Simulation summary

- cubic Al (Fm-3m, No. 225), defect pair of manganese and off-center fluorine, each replacing one aluminum atom,, cell with 108 lattice sites, actual separation 3.41 Å, nominal site separation 3.99 Å, 2 bridging host atoms, F 3-fold coordinated to Al: r²SCAN closest F-Al contact 1.92 Å, displacement of F from the ideal lattice site 1.53 Å
- interstitial F at the Σ7 (321)[-111] symmetric tilt grain boundary in CsCl-type NiAl, solute coverage of 1.09 nm⁻²: r²SCAN min. F-Al interatomic distance, d_min 1.83 Å, min. F-Ni interatomic distance, d_min 2.20 Å, Bader partial charge on the F solute -1.01 e, grain boundary expansion relative to the clean boundary, measured along the boundary normal 0.12 Å